First-principles data

## CsNa2CuO2 (I4/mmm, tetragonal)
DD-r2SCANH with spin-orbit coupling results
smallest vertical gap relative to the band gap E_g, both from DD-r2SCANH: 0.30 eV